Computed values

Compound	Space group	Functional	Absorptive part of the interband relative permittivity at 3 eV	Absorptive part of the interband relative permittivity at 5 eV
Zr$_{5}$Ir$_{3}$	P6$_{3}$/mcm, no. 193	r2SCAN	18	11